compound  symmetry  case  method  remark  density of states within about 0.2 eV of the Fermi level [states/eV per atom]
HfTiCu  P4/nmm  -  DFT-PBEsol  -  0.588
La2ZnIn  P4/mmm  (110)-oriented surface, 5.3-Å-thick slab  rev-vdW-DF2  doubtful: the cells may differ in a second way, such as a distortion that only some of them made, so their differences needn't come from the stated change  1.252
BaAgSi  P63/mmc  (11-20)-oriented surface, 10.9-Å-thick slab  DFT-r2SCAN  -  0.826
NbAsSe5  P21/m  two-dimensional (2D) nanosheet, 2-layer stack  rVV10  doubtful  0.362